Computed values

Ru, (0001) film, around 13 angstroms thick, outermost ruthenium swapped out for platinum by r²SCAN => D(E) averaged from about 0.2 eV below to about 0.2 eV above E_F 0.915 states/eV per atom
wurtzite MgTe [#186], (11-20) slab, film 11.4 angstroms in thickness by PBE0@PBE => ionization potential (IP) 6.71 eV
Bi1 Ge2 Nb2 Sb1 [#99] by GGA-PBE => atomic volume 20.4 Å^3/atom
Ge1 S1, Sb_Ge in a sheet, 25% Sb-doped by DFT-LDA (remark: doubtful) => E_vac − E_F 3.92 eV
Au1 Ge1 Sc1 [#129], (100) slab, film 4.8 angstroms in thickness by GGA-PBE => E_vac − E_F 3.89 eV
Au1 La1 [#63], (010) slab, film 5.7 angstroms in thickness by vdW-DF => E_vac − E_F 1.99 eV
Al1 As1 Ga1 N1 [#160], (11-20) slab, film 7.0 angstroms in thickness by PET-OMAD-S (machine-learned potential) => surface energy γ 0.24 J m-2
Ag3 In3 Sn2 [#156], Zn_In (next to 9 In and 3 Sn), substitution level 1/12 by DFT-LDA => cell parameter a 3.179 Å, lattice parameter c 19.33 Å, average distance from the dopant site to its 12 nearest neighbors 3.227 Å, change in cell volume per atom -1.405 %
zinc-blende GaSb, V_Ga⁰, 32-atom simulation cell, Sb-rich chemical potentials by PBEsol+D3(BJ) (remark: doubtful: it includes the strain energy of another functional's geometry) => formation energy E_f 1.96 eV
Ni1 Ru1 Si2 [#4], (100) slab, film 9.1 angstroms in thickness by GGA-PBEsol => surface energy γ 2.81 J m-2
Sn5Ge3Si2 [Cm] by GGA-PBE => formation energy 0.09 eV per atom
Ge1 S2 Sn1 [#11] by HSE06@PBE => computed energy gap 1.30 eV